Computed values

## glassy GeSe2, reaction Se-Se + CH3OH → Se-OCH3 + H-Se of one molecule with one Se-Se bond, at one 2.38 Å bond picked for a low transition state, with the attacked Se bonded to 1 Ge and 1 Se, and the leaving Se to 1 Ge and 1 Se at an angle of 96° to the bond
r2SCAN on r2SCAN+rVV10 geometries results
remark: barely checked against measurements; a learned potential made the glass; probably about 0.2 eV too low, to judge by coupled cluster on molecules; a higher saddle may lie on the way; counted from a lower form of the glass
E(TS) − E(free molecule) − E(empty glass): 1.72 eV

## SiO2(101) (α-cristobalite) with 4.9 F nm⁻², etch step (*O)SiF3 + Cl(g) → *O• + SiClF3(g) (Cl• breaking the last Si-O back bond, from the Si side; once the site has reacted with 2 HF), 1.63 nm² surface cell
rev-vdW-DF2//r2SCAN+rVV10 results
remark: r2SCAN+rVV10 missed its lab check on barriers; semilocal DFT tends to lower or remove radicals' barriers; without the halogen atom's spin-orbit coupling
transition-state energy relative to the separated reactants: 0.93 eV

## Si30B8O72 model of borosilicate glass with four B for every 15 Si, reaction B-O + HCl → B-Cl + H-O of one molecule with one B-O bond, at one B–O–B linkage of 130°, 1.37 Å breaking bond selected for a low-energy final state, target B bonded to 3 O, leaving O to 2 B
rev-vdW-DF2 on r2SCAN+rVV10 geometries results
remark: barely checked against measurements; the glass is a bond-switching model; probably about 0.2 eV too low, to judge by coupled cluster on molecules
E(TS) − E(free molecule) − E(empty glass): 0.53 eV
activation energy Ea from the lowest-energy pre-reaction state at the bond: 0.97 eV

## glassy As2Se3, reaction As-As + H2 → As-H + H-As of one molecule with one As-As bond, at one 2.51 Å bond picked for a low transition state and as typical, with the attacked As bonded to 1 Se and 2 As, and the leaving As to 2 Se and 1 As at angles of 89° and 107° to the bond
r2SCAN on r2SCAN+rVV10 geometries results
remark: barely checked against measurements; a learned potential made the glass; other bonds change too; probably about 0.2 eV too low, to judge by coupled cluster on molecules
E(TS) − E(free molecule) − E(empty glass): 2.06 eV
activation energy Ea from the lowest-energy pre-reaction state at the bond: 1.87 eV

## glassy Si4O5N2, reaction Si-N + HBr → Si-Br + H-N of one molecule with one Si-N bond, for one 1.62 Å Si–N bond chosen for its low-energy transition state, attacked Si coordinated by 4 N, leaving N by 2 Si, Si–N–Si angle 142°
rev-vdW-DF2 on r2SCAN+rVV10 geometries results
remark: barely checked against measurements; a learned potential made the glass; probably about 0.2 eV too low, to judge by coupled cluster on molecules; the highest of 2 saddles; the attacked bond doesn't fully break
E(TS) − E(free molecule) − E(empty glass): -0.17 eV
activation energy Ea from the lowest-energy pre-reaction state at the bond: 0.22 eV

## amorphous Zn2SiO4, reaction Zn-O + H2 → Zn-H + H-O of one molecule with one Zn-O bond, at one 3.4 Å bond picked for a low transition state, with the attacked Zn bonded to 3 O, and the leaving O to 1 Si and 1 Zn at angles of 107° and 120° to the bond
PBE0-D3(BJ) on r2SCAN+rVV10 geometries results
remark: barely checked against measurements; a learned potential made the glass; other bonds change too; probably about 0.2 eV too low, to judge by coupled cluster on molecules; the search is unsure in glasses with a metal; reducing the cations instead may be far more favourable; the attacked bond doesn't fully break; counted from a lower form of the glass
E(TS) − E(free molecule) − E(empty glass): -0.01 eV

## threefold-coordinated (sp²) amorphous BN, reaction B-N + H2S → B-SH + H-N of one molecule with one B-N bond, for cleavage of one 1.41 Å bond selected for a low transition-state energy, where the attacked B has 3 N neighbors and the departing N has 3 B neighbors, with angles of 112° and 123° to the bond at that N
PBE0-D3(BJ) on r2SCAN+rVV10 geometries results
remark: barely checked against measurements; the glass is a bond-switching model; other bonds change too; probably about 0.2 eV too low, to judge by coupled cluster on molecules; the highest of 2 saddles; the attacked bond doesn't fully break
E(TS) − E(free molecule) − E(empty glass): 0.16 eV
activation energy Ea from the lowest-energy pre-reaction state at the bond: 0.66 eV

## glassy GeS2, reaction S-S + HCl → S-Cl + H-S of one molecule with one S-S bond, typical homopolar bond of 2.06 Å, target S with 1 S and 1 Ge neighbours, departing S with 1 S and 1 Ge neighbours, making 95° with the bond
r2SCAN+rVV10 results
remark: barely checked against measurements; a learned potential made the glass; other bonds change too; probably about 0.2 eV too low, to judge by coupled cluster on molecules; the highest of 2 saddles
E(TS) − E(free molecule) − E(empty glass): 1.35 eV
activation energy Ea from the lowest-energy pre-reaction state at the bond: 1.48 eV